Computed values

Crystal; Symmetry; System; Method; Remark; Result
Na8Tl7Ni8FeF48; P312; -; HSE06 hybrid DFT; -; volume 14.1 Å³/atom
CdGa4Sb4S; R3m; -; r²SCAN+rVV10; -; "flatness of the equilibrium shape 1; mean surface energy of the equilibrium shape 0.66 J/m²"
2D layered perovskite Cs3Sb2I9; -; -; HSE06 hybrid DFT; -; computed least direct gap 1.87 eV
Be15CoO16; Cm; -; r2SCAN meta-GGA; -; energy of formation -2.83 eV/atom
Ba2Bi2O5; P2_1/m; (100) slab; r2SCAN meta-GGA; -; surface energy 0.15 J/m2
InSbSe3; Pnma; -; the study of doping limits (r²SCAN+rVV10, against HSE06's band edges); -; n-type doping limit below the conduction-band bottom 0.07 eV
Mg2HgSe3; Cc; -; r2SCAN meta-GGA; -; "shear modulus 16 GPa; Young's modulus 44 GPa"
Ti3N; R-3c; -; r2SCAN meta-GGA; -; "elongation of the equilibrium shape 1.1; flatness of the equilibrium shape 1; mean surface energy of the equilibrium shape 2.31 J/m²; formation energy of a 5 nm particle -0.816 eV per atom; sphericity of the equilibrium shape 0.96"
Sb2Se2S; Pnma; -; r²SCAN+rVV10; -; volume 26.4 Å³/atom
MgGa2SiN4; Pmn21; (110) surface; r2SCAN meta-GGA; about 0.7 eV more on a face of like energy; "semilocal ionisation energy 5.51 eV; semilocal electron affinity 1.92 eV"
ordered InAs0.75P0.25; P-43m; H interstitial defect (H_i); r²SCAN+rVV10; -; "volume that one added H atom takes up 11.0 Å³; change of the cell's net moment with one H atom added 0.93 μB"
Sr2MgH6; P-3m1; (01-11) slab; r2SCAN meta-GGA; -; surface energy 0.53 J/m2
Ga2GeO5; Cmcm; (110) slab; r2SCAN meta-GGA; -; surface energy 0.94 J/m2
HfWO4; P-1; -; a fit to the RPA's screening (on r²SCAN's bands); -; inverse range of the screening 1.44 Å⁻¹
Ag2GeTe2S; Cmc2_1; -; r2SCAN meta-GGA; -; volume 28.0 Å³/atom
Ti8Nb2CrSb5; I422; -; DFT (PBEsol); -; bulk modulus 138 GPa